Computed values

Cu₄MgBeSi₂Te₈ (space group P4̄)
functional: HSE06
calculated energy gap: 1.37 eV

LaZn₂AlSi (space group Imm2)
functional: r²SCAN+rVV10
calculated energy gap: 0.00 eV

Li₂MnSiO₄ (space group Pmn2₁)
functional: r²SCAN+U
calculated energy gap: 3.94 eV

Zn₃SnMo₄O₁₆ (space group Cm)
functional: HSE06
calculated energy gap: 2.45 eV

CaSn₂Ru(SO₄)₆ (space group R3)
functional: HSEsol
calculated energy gap: 1.67 eV

GdBi₃₁O₁₆Se₃₂ (space group P1)
functional: HSE06
calculated energy gap: 1.04 eV

La2GaAlO6 (space group R-3)
functional: r²SCAN
calculated energy gap: 4.73 eV

Mg₈AlTe₆Se₃ (space group P1)
functional: HSEsol
calculated energy gap: 1.17 eV